Calculated properties

PET-OMat-S (machine-learned potential) predicts that TiPtAl2 (P4/mmm, No. 123) has a lowest Γ-point phonon frequency excluding acoustic modes (imaginary reported as negative) of 117.6 cm⁻¹.